Computed values

[HSE06-D3//r²SCAN+rVV10] EtSH adsorbed on GaN(0001), with three Cl for every four top Ga atoms, coverage 0.95 per nm², intact (remark: not checked against measurements; the slab has an unscreened polarization field): E_ads (negative for stable adsorption) = -0.34 eV
[RPBE//rev-vdW-DF2] SiH2I2 adsorbed on a silicon-terminated NbSi2(10-12) slab precovered with 5.2 iodine atoms per nm², 1.53 nm² cell (remark: the same calculation in rev-vdW-DF2 missed its lab check on clean surfaces; the surface itself rearranges): adsorption energy (negative values indicate binding) = 0.42 eV
[r²SCAN+rVV10//rev-vdW-DF2] Ni(iPr-dad)2 adsorbed on Ni/Si-terminated NiSi(111) precovered with 3.9 Cl per nm², 1.54 nm² cell, iPr-dad: 1,4-diisopropyl-1,4-diazabutadiene (remark: the same calculation in rev-vdW-DF2 missed its lab check on clean surfaces; includes a transfer of charge that depends on the cell, and is probably overstated; the search may have missed a lower arrangement of the layer): adsorption energy (negative values indicate binding) = -1.49 eV
[rev-vdW-DF2] adsorbed I atom on Si-terminated tetragonal WSi2(112) in the presence of preadsorbed O (12.9 atoms nm⁻²), 1.24 nm² cell (remark: this method missed its lab check on clean surfaces; the surface itself rearranges; may include a further rebuilding of the surface): adsorption energy (negative values indicate binding) = -2.17 eV, change in adsorption energy relative to the clean surface (positive = weaker binding) = 0.58 eV
[rev-vdW-DF2//r²SCAN+rVV10] SiH3(NMe2) adsorbed on hydroxylated MgO(111), with 13.1 bridging OH per nm², coverage 1.09 per nm², intact (remark: not checked against measurements): E_ads (negative for stable adsorption) = -0.41 eV
[RPBE-D3//r²SCAN+rVV10] PH3/β-Si3N4(10-10) (clean surface), coverage 0.76 per nm², intact (remark: not checked against measurements): E_ads (negative for stable adsorption) = -1.21 eV
[RPBE//rev-vdW-DF2] Si2Cl6 adsorbed on a silicon-terminated NiSi2(111) slab precovered with 15.6 nickel atoms per nm², 1.15 nm² cell (remark: the same calculation in rev-vdW-DF2 missed its lab check on clean surfaces): adsorption energy (negative values indicate binding) = 0.51 eV
[r²SCAN+rVV10] RuCp2 adsorbed on GaAs(100)-(2×2), ending in As-S pairs, coverage 0.78 per nm², intact (remark: not checked against measurements): E_ads (negative for stable adsorption) = -0.66 eV
[r²SCAN+rVV10//rev-vdW-DF2] MoO2Cl2 adsorbed on Si-terminated Mo3Si(110) precovered with 11.8 O per nm², 1.35 nm² cell (remark: the same calculation in rev-vdW-DF2 missed its lab check on clean surfaces; the surface itself rearranges; the layer rearranges into a higher form than its reference, and a lower one may exist; it may split as it lands; the layer has a lower arrangement that the search missed): adsorption energy (negative values indicate binding) = -1.74 eV, change in adsorption energy relative to the clean surface (positive = weaker binding) = 1.44 eV
[r²SCAN+rVV10//rev-vdW-DF2] RhH(CO)4 adsorbed on Rh(111) precovered with 7.9 O per nm², 1.01 nm² cell (remark: the same calculation in rev-vdW-DF2 missed its lab check on clean surfaces; a ligand is bound by another atom than usual; the layer rearranges into a higher form than its reference, and a lower one may exist; an adsorbed state may be short-lived; it may split as it lands; the search may have missed a lower arrangement of the layer; the slab's lower magnetic state isn't used): adsorption energy (negative values indicate binding) = -2.42 eV
[vdW-DF2] CpHf(NMe2)3 adsorbed on clean W(110), coverage 0.88 per nm², intact (remark: the same calculation in r2SCAN+rVV10 missed its lab check; partly dissociated, with a bond stretched by over 18%): E_ads (negative for stable adsorption) = -1.70 eV
[RPBE//rev-vdW-DF2] atomic Cl adsorbed on Si-terminated IrSi(011) (axes b < a < c) precovered with 8.9 Cl per nm², 1.57 nm² cell (remark: the same calculation in rev-vdW-DF2 missed its lab check on clean surfaces): adsorption energy (negative values indicate binding) = -1.77 eV, change in adsorption energy relative to the clean surface (positive = weaker binding) = 1.53 eV
[rev-vdW-DF2] InMe3 adsorbed on Pt(111), with a quarter layer of O in fcc hollows (2×2), coverage 0.94 per nm², intact (remark: not checked against measurements; at best metastable, as a reacted form is lower in r2SCAN+rVV10): E_ads (negative for stable adsorption) = -0.85 eV
[RPBE//rev-vdW-DF2] SiF2/Ir(100) (remark: the same calculation in rev-vdW-DF2 missed its lab check): adsorption energy (negative values indicate binding) = -2.86 eV, formation energy taking HF(g), SiH4(g) and H2(g) as reference states = -3.75 eV
[RPBE//rev-vdW-DF2] MoF5 on Si-terminated tetragonal MoSi2(112) with 19.4 preadsorbed Mo atoms per nm², 1.24 nm² cell (remark: the same calculation in rev-vdW-DF2 missed its lab check on clean surfaces; the surface itself rearranges; an adsorbed state may be short-lived; it may split as it lands): adsorption energy (negative values indicate binding) = -4.64 eV, change in adsorption energy relative to the clean surface (positive = weaker binding) = -2.91 eV
[r²SCAN+rVV10//rev-vdW-DF2] N2O adsorbed on Ru(0001) with a precoverage of 2.9 CH2CHCH2 nm⁻², 1.02 nm² cell (remark: the same calculation in rev-vdW-DF2 missed its lab check on clean surfaces): adsorption energy (negative values indicate binding) = -1.80 eV
[RPBE//rev-vdW-DF2] SiH3N(CH3)2 adsorbed on Si-terminated TaSi2(10-12) precovered with 7.9 CH3O per nm², 1.53 nm² cell (remark: the same calculation in rev-vdW-DF2 missed its lab check on clean surfaces; the surface itself rearranges; the layer rearranges into a lower form than its reference; an adsorbed state may be short-lived; it may split as it lands; the layer has a lower arrangement that the search missed; the search may have missed a lower arrangement of the layer; may include a further rebuilding of the surface): adsorption energy (negative values indicate binding) = 0.17 eV
[r²SCAN+rVV10//rev-vdW-DF2] RhF6* on Al/Rh-terminated RhAl(110) precovered with 9.9 F*/nm², 1.01 nm² cell (remark: the same calculation in rev-vdW-DF2 missed its lab check on clean surfaces; the surface itself rearranges; the layer rearranges into a lower form than its reference; an adsorbed state may be short-lived; it may split as it lands; the layer has a lower arrangement that the search missed; the search may have missed a lower arrangement of the layer; may include a further rebuilding of the surface): adsorption energy (negative values indicate binding) = -8.29 eV
[optB88-vdW//rev-vdW-DF2] Si-terminated HfSi(210) (lattice constants b < c < a) with adsorbed NO (remark: the same calculation in rev-vdW-DF2 missed its lab check): adsorption energy (negative values indicate binding) = -3.38 eV, formation energy taking NH3(g), H2O(g) and H2(g) as reference states = 0.71 eV
[ωB97M-V//r²SCAN+rVV10] O2 adsorbate on a hydroxylated monoclinic ZrO2(001) surface with a bridging OH coverage of 7.5 per nm², coverage 0.93 per nm², intact (remark: not checked against measurements): E_ads (negative for stable adsorption) = -0.19 eV
[rev-vdW-DF2//r²SCAN+rVV10] AlMe2(OiPr) adsorbed on amorphous HfO2 with 6.7 F per nm², coverage 0.84 per nm², intact (remark: not checked against measurements; one small patch, and a learned potential made the glass; counts from the monomer, though the vapour can be largely dimers; the surface is metastable, as it has a lower form): E_ads (negative for stable adsorption) = -2.39 eV
[r²SCAN+rVV10] N2O adsorbed on Si0.5Ge0.5(100)-(2×1), with one Cl on each dimer atom, coverage 0.82 per nm², intact (remark: not checked against measurements; one random arrangement of the alloy; at best metastable, as a reacted form is lower in r2SCAN+rVV10): E_ads (negative for stable adsorption) = -0.25 eV
[RPBE-D3//r²SCAN+rVV10] GaMe3 adsorbed on bare diamond(100), with symmetric dimers (2×1), coverage 0.99 per nm², intact (remark: the same calculation in r2SCAN+rVV10 missed its lab check; partly dissociated, with a bond stretched by over 18%; at best metastable, as a reacted form is lower in r2SCAN+rVV10): E_ads (negative for stable adsorption) = -2.49 eV
[RPBE-D3//r²SCAN+rVV10] MeOH adsorbed on 4H-SiC(000-1), with one H on each top C atom, coverage 1.02 per nm², intact (remark: not checked against measurements): E_ads (negative for stable adsorption) = -0.28 eV
[optB88-vdW//rev-vdW-DF2] CH3OH adsorbed on Mo(110) precovered with 12.5 CO per nm², 1.12 nm² cell (remark: the same calculation in rev-vdW-DF2 missed its lab check on clean surfaces): adsorption energy (negative values indicate binding) = -0.41 eV, change in adsorption energy relative to the clean surface (positive = weaker binding) = 0.46 eV
[RPBE//rev-vdW-DF2] Cu(Me-amd) adsorbed on Al/Cu-terminated θ-CuAl2(101), Me-amd: N,N'-dimethylacetamidinate (remark: the same calculation in rev-vdW-DF2 missed its lab check): adsorption energy (negative values indicate binding) = -3.41 eV, energy of formation from Cu(s), CH4(g), NH3(g) and H2(g) = 4.55 eV
[rev-vdW-DF2//r²SCAN+rVV10] dicobalt hexacarbonyl tert-butylacetylene adsorbed on amorphous Al2O3 with 7.2 F per nm², coverage 0.45 per nm², intact (remark: not checked against measurements; one small patch, and a learned potential made the glass; the surface is metastable, as it has a lower form): E_ads (negative for stable adsorption) = -1.09 eV
[HSE06-D3//r²SCAN+rVV10] SiH3(NEt2) adsorbed on Si(111), with one H on each top Si atom, coverage 0.87 per nm², intact (remark: not checked against measurements): E_ads (negative for stable adsorption) = -0.51 eV
[optB88-vdW//rev-vdW-DF2] CH3I adsorbed on Al-terminated D023-ZrAl3(110) (remark: the same calculation in rev-vdW-DF2 missed its lab check): adsorption energy (negative values indicate binding) = -0.54 eV, formation energy taking CH4(g), HI(g) and H2(g) as reference states = 0.09 eV
[RPBE//rev-vdW-DF2] SiH3Cl adsorbed on Ni-terminated δ-Ni2Si(100) (axes b < a < c) precovered with 13.4 Si per nm², 1.05 nm² cell (remark: the same calculation in rev-vdW-DF2 missed its lab check on clean surfaces): adsorption energy (negative values indicate binding) = 0.19 eV
[rev-vdW-DF2] Cu(hfac)(vtms) adsorbed on Al/Cu-terminated η2-CuAl(001) (axes b < c < a), hfac: hexafluoroacetylacetonate, vtms: vinyltrimethylsilane, SiC5H12 (remark: this method missed its lab check): adsorption energy (negative values indicate binding) = -3.68 eV, E_f relative to solid Cu and gas-phase CH4, SiH4, H2O, HF and H2 molecules = 9.24 eV
[ωB97M-V//r²SCAN+rVV10] HNMe2 adsorbed on Ge(111), with one H on each top Ge atom, coverage 0.80 per nm², intact (remark: not checked against measurements): E_ads (negative for stable adsorption) = -0.33 eV